Computed values

amorphous Si₀.₇₉Ca₀.₂₁O₁.₇₉
functional: r²SCAN+rVV10
remark: a learned potential made the glass
harmonic phonon specific heat at 500 K: 0.941 J g⁻¹ K⁻¹
harmonic phonon specific heat at 600 K: 0.998 J g⁻¹ K⁻¹